trigonal strontium calcium telluride (SrCa2Te3) (space group P-3m1, trigonal) by HSE => a 4.585 Å, lattice parameter c 11.23 Å
1T-ZrTe2 (space group P-3m1) by r2SCAN+D3(BJ) => a 3.980 Å, lattice parameter c 6.727 Å; vs observed: a = 3.95, c = 6.63 Å (octahedral coordination)
monoclinic Ag-Sn-Bi compound AgSn2Bi (space group P2_1/m, monoclinic), Sb-on-Sn substitution (SbSn), substitution level 1/12 by GGA-PBEsol => a 4.218 Å, b 8.541 Å, lattice parameter c 5.950 Å, average of the 12 shortest interatomic distances from the doping site 3.353 Å, lattice volume change on a per-atom basis 0.054 %
SnPt3Se8 (space group P2/m) by r2SCAN+D3(BJ) => a 6.482 Å, b 3.746 Å, lattice parameter c 11.14 Å
tetragonal Hg2SnSiP4 (space group I-4, tetragonal), Te-on-P substitution (TeP), substitution level 1/16 by r²SCAN => a 5.849 Å, lattice parameter c 11.23 Å, average of the 4 shortest interatomic distances from the doping site 2.824 Å, lattice volume change on a per-atom basis 3.313 %
trigonal Hf4ZrS8Te2 (space group P3m1, trigonal) by r2SCAN+D3(BJ) => a 3.691 Å, lattice parameter c 30.48 Å
monoclinic Y-Ni-Au compound YNiAu (space group P2_1/c, monoclinic) by r²SCAN => a 6.095 Å, b 5.313 Å, lattice parameter c 7.432 Å
tetragonal Ti-Ir-Zn-Ga compound TiIr4Zn2Ga (space group P4/mmm, tetragonal), Mo-on-Ti substitution (MoTi), substitution level 1/4 by r²SCAN => a 4.268 Å, lattice parameter c 6.094 Å, average of the 8 shortest interatomic distances from the doping site 2.626 Å, lattice volume change on a per-atom basis 0.409 %
trigonal magnesium cadmium zinc selenide (MgCdZn2Se4) (space group P3m1, trigonal), Al-on-Zn substitution (AlZn) (site 1 of 2), substitution level 1/8 by r²SCAN => a 4.159 Å, lattice parameter c 13.62 Å, average of the 4 shortest interatomic distances from the doping site 2.468 Å, lattice volume change on a per-atom basis 1.523 %
orthorhombic gallium vanadium oxide (GaVO4) (space group Pnc2, orthorhombic) by r²SCAN => a 4.766 Å, b 4.408 Å, lattice parameter c 5.573 Å
trigonal silver aluminum sulfide (AgAlS2) (space group P3m1, trigonal), Bi-on-S substitution (BiS) (4-fold site), dopant: Bi, 5.56% by r²SCAN => a 3.549 Å, lattice parameter c 6.974 Å, average of the 4 shortest interatomic distances from the doping site 2.675 Å, lattice volume change on a per-atom basis 3.650 %
orthorhombic perovskite ZnGeO3, Pd-on-Zn substitution (PdZn), substitution level 1/8 by HSE => a 5.108 Å, b 7.303 Å, lattice parameter c 5.018 Å, average of the 4 shortest interatomic distances from the doping site 2.169 Å, lattice volume change on a per-atom basis 1.250 %